First-principles data

Formula & Space group & System & Functional & Remark & Result \\
\hline
TiSi2 & Fddd & randomly placed Ti atoms on Si sites, 2.9 per 100 lattice sites, or 4% of the Si sites, atoms at rest, averaged over directions & LDA + Kubo-Greenwood on PBEsol geometries & not checked against measurements & residual electrical resistivity 74.2 μΩ·cm; ratio of residual resistivity ρ_0 to defect content 26 μΩ cm per % of sites \\
a-InGaZnO₄ model prepared by cooling at 270 K/ps & - & O atom (bonded to 2 In and 2 Zn; 3.35 Å from the defect) at an O vacancy (charge +2; the missing O was bonded to 1 Ga and 2 Zn; nearest metals Zn at 2.2 Å, Zn at 2.4 Å, Ga at 2.5 Å, Ga at 2.7 Å and Ga at 2.7 Å) & LAK on r2SCAN geometries & such values missed their lab check; a learned potential made the glass; includes a lasting rearrangement of the glass; the sign means little, as η is near 1 & C_Q (e²qQ/h) of ¹⁷O 2.93 MHz \\